First-principles data

We ran DFT-PBEsol on cubic Sr3PbO4 [Pm-3m] (remark: doubtful: the cell and its end members may not have kept one structure) and found that its energy of mixing from SrO and PbO in the Fm-3m structure is -36.58 meV/atom.